## LaMnGa<sub>3</sub> intermetallic (#119)
r2SCAN+SOC results
MCA constant: -0.16 MJ/m³
MCA energy: -0.10 meV per magnetic atom
spin-only magnetisation: 0.46 T

## tungsten fluoride WF<sub>5</sub> (#15)
r2SCAN+U+rVV10 results
electron effective mass m<sub>n</sub>* (density of states): 8.3 m0
effective density of states for electrons at room temperature: 6e+20 cm^-3
CB1–CB2 separation within the CBM spin channel: 0.45 eV
E<sub>CBM</sub>(opposite spin) − E<sub>CBM</sub>: 0.46 eV
effective mass of a hole (m*<sub>h</sub>): 8.0 m0
m<sub>h</sub>* (DOS): 10 m0

## Cu6PaO8Cl (Fm-3m)
r2SCAN results
size of the spin moment per copper atom with spin-orbit interaction included: 0.58 μB

## manganese cobalt silicide Mn<sub>2</sub>CoSi (#47)
r2SCAN results
ρλ figure of merit along the worst transport axis: 23.6 ×10⁻¹⁶ Ω m²
spin polarization P of the electric current: 29 %

## NaMgP (P4/nmm)
r2SCAN results
formation enthalpy: -0.8 eV atom⁻¹

## TiGa2Al (I4/mmm)
r2SCAN results
Ti-3d N(E<sub>F</sub>) per eV per Ti atom: 1.00
Ga-4s N(E<sub>F</sub>) per eV per Ga atom: 0.011
Ga-4p N(E<sub>F</sub>) per eV per Ga atom: 0.13
Al-3p N(E<sub>F</sub>) per eV per Al atom: 0.089

## Cu<sub>4</sub>Ge<sub>2</sub>Si<sub>2</sub>Y<sub>3</sub> (#71)
r2SCAN results
Y 4d orbital occupancy per atom: 2.3
centre of gravity of the occupied Y 4d states with respect to the Fermi energy: -2.76 eV
Cu 3d orbital occupancy per atom: 9.7
centre of gravity of the occupied Cu 3d states with respect to the Fermi energy: -3.42 eV
Ge 4s orbital occupancy per atom: 1.3
centre of gravity of the occupied Ge 4s states with respect to the Fermi energy: -8.90 eV

## yttrium ruthenium zinc carbide YRu<sub>2</sub>Zn<sub>2</sub>C (#123)
r2SCAN results
formation enthalpy: -0.3 eV atom⁻¹